Simulation summary

MnNi4 intermetallic (#87) | DFT (r2SCAN) | highest magnetic moment on any atom: 3.56 μB | magnetic polarization J: 1.36 T | Fermi-level spin polarization magnitude: 58 % | FM stabilisation energy against the most favourable competing order: 57 meV per magnetic atom [experiment: Ni0.8Mn0.2 (alloy): ordered moment = 0.98 μB (for Mn, 96 K, in 20 kOe field, neutron diffuse scattering), saturation moment per atom = 0.43 μB (96 K, at elevated temperature, not extrapolated to 0 K, magnetization)]
lanthanum zinc nickel oxide (La2ZnNiO6) (#148) | r2SCAN+U | shear modulus of elasticity: 62 GPa | Young's modulus of elasticity: 166 GPa